Simulation summary

compound & system & theory & remark & result \\
\hline
bare Mo(110) surface & reaction Mo(PhEt)2 → C16H19Mo* + H* (by C-H scission; Mo(PhEt)2 = bis(ethylbenzene)molybdenum) at a full inhibitor layer of acetic acid (bound by AcOH → C2H3O* + O* + ½ H2; 3.9 per nm²), lateral cell area 1.54 nm², under 10 Pa of gas & transition-state theory on optB88-vdW//r2SCAN+rVV10 & not checked against measurements; assumes that the H is carried off; its electronic state is in doubt; with estimated vibrations & base-10 logarithm of the per-site net rate in s⁻¹ at 150 °C, assuming no competing reactions -17.1; base-10 logarithm of the per-site net rate in s⁻¹ at 250 °C, assuming no competing reactions -12.8; base-10 logarithm of the per-site net rate in s⁻¹ at 350 °C, assuming no competing reactions -11.0 \\
bare Cu(111) surface & reaction HBpin → B(pin)* + H* (HBpin = pinacolborane), lateral cell area 0.88 nm², under 10 Pa of gas & transition-state theory on optB88-vdW//r2SCAN+rVV10 & r2SCAN+rVV10 missed its lab check on sticking probabilities; assumes that the H is carried off & base-10 logarithm of the per-site net rate in s⁻¹ at 150 °C, assuming no competing reactions 0.8; base-10 logarithm of the per-site net rate in s⁻¹ at 250 °C, assuming no competing reactions 0.7; base-10 logarithm of the per-site net rate in s⁻¹ at 350 °C, assuming no competing reactions 0.7; base-10 logarithm of the per-site net rate in s⁻¹ at 450 °C, assuming no competing reactions 0.8 \\
W(110) with a (2×1) overlayer of 0.5 ML O in threefold hollow sites & reaction H2 → H* + H* (with one H going to the surface's O), lateral cell area 1.13 nm², under 10 Pa of gas & transition-state theory on r2SCAN+rVV10 & this method missed its lab check on barriers; a lower path may exist; the product can fall back, so it assumes a further step that takes 1 s; with estimated vibrations & base-10 logarithm of the per-site net rate in s⁻¹ at 150 °C, assuming no competing reactions -8.7; base-10 logarithm of the per-site net rate in s⁻¹ at 250 °C, assuming no competing reactions -9.0; base-10 logarithm of the per-site net rate in s⁻¹ at 350 °C, assuming no competing reactions -9.3; base-10 logarithm of the per-site net rate in s⁻¹ at 450 °C, assuming no competing reactions -9.5 \\
bare Ru(0001) surface & reaction [C6H15O3Si]* + HfCl4 → Cl* + [C6H15O3Si]HfCl3* at a full inhibitor layer of trimethoxy(propyl)silane (bound by Si(nPr)(OMe)3 → SiC6H15O3* + ½ H2; 1.9 per nm²), lateral cell area 1.57 nm², under 10 Pa of gas & transition-state theory on optB88-vdW//r2SCAN+rVV10 & not checked against measurements; from a constrained structure, not a true saddle; other bonds change too; the product can fall back, so it assumes a further step that takes 1 s; with estimated vibrations & base-10 logarithm of the per-site net rate in s⁻¹ at 150 °C, assuming no competing reactions -3.8; base-10 logarithm of the per-site net rate in s⁻¹ at 250 °C, assuming no competing reactions -5.6; base-10 logarithm of the per-site net rate in s⁻¹ at 350 °C, assuming no competing reactions -6.8 \\
amorphous SiO2 with 4.1 OH per square nanometre, following O-H* + WF6 → O-WF5* + HF & reaction WF5* + H2 → WHF4* + HF, lateral cell area 1.45 nm², under 10 Pa of gas & transition-state theory on optB88-vdW//r2SCAN+rVV10 & not checked against measurements; one patch of a glass that a learned potential made; the reference surface relaxed to a lower form; the slab has a lower form & base-10 logarithm of the per-site net rate in s⁻¹ at 150 °C, assuming no competing reactions -18.4; base-10 logarithm of the per-site net rate in s⁻¹ at 250 °C, assuming no competing reactions -14.5; base-10 logarithm of the per-site net rate in s⁻¹ at 350 °C, assuming no competing reactions -11.8; base-10 logarithm of the per-site net rate in s⁻¹ at 450 °C, assuming no competing reactions -9.8 \\
bare TiN(100) & reaction Ru(EtCp)2 → C14H17Ru* + H* (by C-H scission, on the surface's metal atoms; Ru(EtCp)2 = bis(ethylcyclopentadienyl)ruthenium) at a full inhibitor layer of butyltrihydroxysilane (bound by Si(nBu)(OH)3 → SiC4H11O3* + ½ H2; 5.6 per nm²), 1.78 nm² cell, gas at 10 Pa & transition-state theory on optB88-vdW//r2SCAN+rVV10 & not checked against measurements; a surface atom is drawn up, over an unknown barrier; from a constrained structure, not a true saddle; its electronic state is in doubt; the final products' energy is unknown; with estimated vibrations & base-10 logarithm of the per-site net rate in s⁻¹ at 150 °C, assuming no competing reactions -98.0; base-10 logarithm of the per-site net rate in s⁻¹ at 250 °C, assuming no competing reactions -79.5; base-10 logarithm of the per-site net rate in s⁻¹ at 350 °C, assuming no competing reactions -66.8 \\
amorphous Si3N4, surface groups: 4.3 NH2/nm² + 4.3 NH/nm² & reaction [C2HN3]H* + RuO4 → [C2HN3]ORuO2(OH)* at a full inhibitor layer of 1,2,4-triazole (bound by triazole + NH2* → C2H2N3* + NH3; 3.4 per nm²), lateral cell area 1.16 nm², under 10 Pa of gas & transition-state theory on rev-vdW-DF2//r2SCAN+rVV10 & not checked against measurements; its edge-sharing tetrahedra may be unusually reactive; one patch of a glass that a learned potential made; the slab has a lower form; with estimated vibrations & base-10 logarithm of the per-site net rate in s⁻¹ at 150 °C, assuming no competing reactions -7.8; base-10 logarithm of the per-site net rate in s⁻¹ at 250 °C, assuming no competing reactions -6.3; base-10 logarithm of the per-site net rate in s⁻¹ at 350 °C, assuming no competing reactions -5.2 \\
a-Al2O3 with a surface OH coverage of 7.2 per nm² & reaction O-H* + RuCpEt(CO)2 → O-RuEt(CO)2* + CpH (RuCpEt(CO)2 = dicarbonyl(cyclopentadienyl)(ethyl)ruthenium), lateral cell area 1.11 nm², under 10 Pa of gas & transition-state theory on r2SCAN+rVV10 & this method missed its lab check on sticking probabilities; a higher saddle may lie on the way; includes a surface proton's move; one patch of a glass that a learned potential made; the slab has a lower form & base-10 logarithm of the per-site net rate in s⁻¹ at 150 °C, assuming no competing reactions -4.8; base-10 logarithm of the per-site net rate in s⁻¹ at 250 °C, assuming no competing reactions -4.3; base-10 logarithm of the per-site net rate in s⁻¹ at 350 °C, assuming no competing reactions -3.9; base-10 logarithm of the per-site net rate in s⁻¹ at 450 °C, assuming no competing reactions -3.6 \\
a-Ta2O5 with a surface OH coverage of 4.7 per nm² & reaction [C2H3O2]H* + Ru(EtCp)2 → [C2H3O2]Ru(EtCp)* + EtCpH (Ru(EtCp)2 = bis(ethylcyclopentadienyl)ruthenium) at a full inhibitor layer of acetic acid (bound by AcOH + OH* → C2H3O2* + H2O; 3.9 per nm²), less one molecule per cell,, lateral cell area 1.27 nm², under 10 Pa of gas & transition-state theory on ωB97M-V//r2SCAN+rVV10 & not checked against measurements; from a constrained structure, not a true saddle; its electronic state is in doubt; one patch of a glass that a learned potential made; the slab has a lower form; with estimated vibrations & base-10 logarithm of the per-site net rate in s⁻¹ at 150 °C, assuming no competing reactions -19.0; base-10 logarithm of the per-site net rate in s⁻¹ at 250 °C, assuming no competing reactions -13.3; base-10 logarithm of the per-site net rate in s⁻¹ at 350 °C, assuming no competing reactions -11.3 \\
a-HfO2 with a surface OH coverage of 6.7 per nm² & reaction [C4H10N]* + HfCl4 → Cl* + [C4H10N]HfCl3 at a full inhibitor layer of butylamine (bound by BuNH2 + OH* → C4H10N* + H2O; 4.2 per nm²), less one molecule per cell,, lateral cell area 1.19 nm², under 10 Pa of gas & transition-state theory on rev-vdW-DF2//r2SCAN+rVV10 & not checked against measurements; from a constrained structure, not a true saddle; in the adsorbed product the ligand only bridges to the surface; one patch of a glass that a learned potential made; the constraint may raise the top; the products lie above the transition state; with estimated vibrations & base-10 logarithm of the per-site net rate in s⁻¹ at 150 °C, assuming no competing reactions 1.3; base-10 logarithm of the per-site net rate in s⁻¹ at 250 °C, assuming no competing reactions 3.5; base-10 logarithm of the per-site net rate in s⁻¹ at 350 °C, assuming no competing reactions 4.0 \\
AlN(0001) with 3/4 ML NH2 and 1/4 ML NH3 on the top-layer Al atoms & reaction N-H* + HfI4 → N-HfI3* + HI, lateral cell area 1.00 nm², under 10 Pa of gas & transition-state theory on r2SCAN+rVV10 & this method missed its lab check on sticking probabilities; the adsorbed by-product has given its proton to another atom; the polar slab has an unscreened field & base-10 logarithm of the per-site net rate in s⁻¹ at 150 °C, assuming no competing reactions 4.0; base-10 logarithm of the per-site net rate in s⁻¹ at 250 °C, assuming no competing reactions 3.9; base-10 logarithm of the per-site net rate in s⁻¹ at 350 °C, assuming no competing reactions 3.9; base-10 logarithm of the per-site net rate in s⁻¹ at 450 °C, assuming no competing reactions 3.9 \\